r2SCAN run on SrMg2Hf2O7 (I4/mmm) finished: CBM effective mass = 0.58 m_0